Compound	Space group	Case	Functional	Remark	Result
Σ29 (730)[001] symmetric tilt grain boundary in diamond-cubic Si	-	-	r²SCAN	from thin grains and few k-points, so it can be tenths of an eV off	computed bandgap 1.01 eV
AlN	P63mc, no. 186	ordered alloy with germanium at a site fraction x = 1/8 on the aluminum sublattice, B4 parent lattice, cell formula Al7GeN8, cell symmetry P3m1, total charge 0, tensile axis [0001], uniaxial stress conditions	HSE06 on r2SCAN geometries	on a coarse k-mesh that may miss the band edges	band gap at the r2SCAN peak stress (highest occupied to lowest unoccupied level, zero if the solute adds carriers) 0.00 eV
C	Fd-3m	in shear on (001) along [100], other stresses relaxed	HSE06 on r2SCAN geometries	past the first instability in r2SCAN; on a coarse k-mesh that may miss the band edges	Eg at σ_max(r2SCAN) 0.00 eV